{"formula": "thermal ALD of PtSi on Si-terminated PtSi(011) (axes b < a < c) from PtF6, then SiH3CH3", "case": "doses: 10 Pa for 2 s then 100 Pa for 10 s, with 5 s purges", "xc": "a mean-field microkinetic model on rev-vdW-DF2 (worse than guessing on published processes)", "remark": "this model missed its lab check; some by-products' volatility is assumed; saturation is unsure, as dense layers rebuild the surface; rests on which adsorbates are assumed to crowd each other; the film may be impure; by-products leave only because the model's crowding weakens their binding; a dose's limit may be the assumed depth at some temperatures; near this end, the deposit may be partly another silicide or the metal", "lowest temperature of the ALD window (scanned from 50 to 400 °C) [°C]": 250}
{"formula": "thermally driven ALD of Cu on Cu(111) with copper 2,4-pentanedionate, Cu(C5H7O2)2, followed by N2H4", "case": "doses: 10 Pa for 2 s then 100 Pa for 10 s, with 5 s purges, acac: acetylacetonate", "xc": "a mean-field microkinetic model on optB88-vdW//rev-vdW-DF2 (worse than guessing on published processes)", "remark": "this model missed its lab check; the precursor already loosens a ligand as it lands; the model has no sink for the precursor's carbon, so any that stays limits growth", "lowest temperature of the ALD window (scanned from 50 to 400 °C) [°C]": 375}
{"formula": "thermally driven ALD of Ir on Ir(100) with iridium 2,4-pentanedionate, Ir(C5H7O2)3, followed by O3", "case": "doses: 10 Pa for 2 s then 100 Pa for 10 s, with 5 s purges, acac: acetylacetonate", "xc": "a mean-field microkinetic model on optB88-vdW//rev-vdW-DF2 (worse than guessing on published processes)", "remark": "this model missed its lab check; the model has no sink for the precursor's carbon, so any that stays limits growth; saturation is unsure, as dense layers rebuild the surface", "lowest temperature of the ALD window (scanned from 50 to 400 °C) [°C]": 75}
{"formula": "MoI4-then-SiH2I2 thermal ALD of MoSi2 on Mo/Si-terminated tetragonal MoSi2 (110)", "case": "doses: 10 Pa for 2 s then 100 Pa for 10 s, with 5 s purges", "xc": "a mean-field microkinetic model on rev-vdW-DF2 (worse than guessing on published processes)", "remark": "this model missed its lab check; growth from the precursor alone may be false; some by-products' volatility is assumed; rests on which adsorbates are assumed to crowd each other", "lowest temperature of the ALD window (scanned from 50 to 400 °C) [°C]": 325}
{"formula": "thermal ALD of Mo on Mo(111) from MoH2Cp2, then O3", "case": "doses: 10 Pa for 2 s then 100 Pa for 10 s, with 5 s purges", "xc": "a mean-field microkinetic model on optB88-vdW//rev-vdW-DF2 (worse than guessing on published processes)", "remark": "this model missed its lab check; the growth of metal is probably false, as such processes give oxides; the precursor already loosens a ligand as it lands; the model has no sink for the precursor's carbon, so any that stays limits growth; saturation is unsure, as dense layers rebuild the surface", "lowest temperature of the ALD window (scanned from 50 to 400 °C) [°C]": 325}
{"formula": "platinum thermal ALD on the Pt(111) surface by alternating Pt(CH2CHCH2)2 and O2 pulses", "case": "doses: 10 Pa for 2 s then 100 Pa for 10 s, with 5 s purges", "xc": "a mean-field microkinetic model on rev-vdW-DF2 (worse than guessing on published processes)", "remark": "this model missed its lab check; the precursor already loosens a ligand as it lands; the model has no sink for the precursor's carbon, so any that stays limits growth; the precursor may go on decomposing, so the real window may end far lower; the film may be impure; near this end, growth that counts as self-limited may still rise with the dose", "lowest temperature of the ALD window (scanned from 50 to 400 °C) [°C]": 275}
{"formula": "Rh(100) surface under thermal ALD of Rh with [RhCl(CO)2]2 and NH3 supplied in turn", "case": "doses: 10 Pa for 2 s then 100 Pa for 10 s, with 5 s purges", "xc": "a mean-field microkinetic model on r2SCAN+rVV10//rev-vdW-DF2 (worse than guessing on published processes)", "remark": "this model missed its lab check; depends on steps whose barriers are unknown; the model has no sink for the precursor's carbon, so any that stays limits growth; saturation is unsure, as dense layers rebuild the surface", "lowest temperature of the ALD window (scanned from 50 to 400 °C) [°C]": 175}
{"formula": "NiSi deposited by thermal ALD on Ni/Si-terminated NiSi(010) (axes b < a < c), Ni(CH2CHCH2)Cp then SiH3Cl", "case": "doses: 10 Pa for 2 s then 100 Pa for 10 s, with 5 s purges", "xc": "a mean-field microkinetic model on r2SCAN+rVV10//rev-vdW-DF2 (worse than guessing on published processes)", "remark": "this model missed its lab check; growth from the precursor alone may be false; the precursor already loosens a ligand as it lands; the model has no sink for the precursor's carbon, so any that stays limits growth; some by-products' volatility is assumed; saturation is unsure, as dense layers rebuild the surface; near this end, the deposit may be partly another silicide or the metal", "lowest temperature of the ALD window (scanned from 50 to 400 °C) [°C]": 75}
{"formula": "thermal ALD of Ru on Ru(10-15) from Ru(Me-amd)2(CO)2, then O3, then H2", "case": "doses: 10 Pa for 2 s then 100 Pa for 10 s then 100 Pa for 10 s, with 5 s purges, Me-amd: N,N'-dimethylacetamidinate", "xc": "a mean-field microkinetic model on rev-vdW-DF2 (worse than guessing on published processes)", "remark": "this model missed its lab check; every site acts as a step edge in the model; the precursor already loosens a ligand as it lands; the model has no sink for the precursor's carbon, so any that stays limits growth; rests on which adsorbates are assumed to crowd each other; the precursor may go on decomposing, so the real window may end far lower; the film may be impure; by-products leave only because the model's crowding weakens their binding", "lowest temperature of the ALD window (scanned from 50 to 400 °C) [°C]": 75}
{"formula": "three-step thermal Ni ALD on Ni(111) with Ni(iPr-dad)2 as the precursor, then O2, then H2 as co-reactants", "case": "doses: 10 Pa for 2 s then 100 Pa for 10 s then 100 Pa for 10 s, with 5 s purges, iPr-dad: 1,4-diisopropyl-1,4-diazabutadiene", "xc": "a mean-field microkinetic model on optB88-vdW//rev-vdW-DF2 (worse than guessing on published processes)", "remark": "this model missed its lab check; the model has no sink for the precursor's carbon, so any that stays limits growth", "lowest temperature of the ALD window (scanned from 50 to 400 °C) [°C]": 250}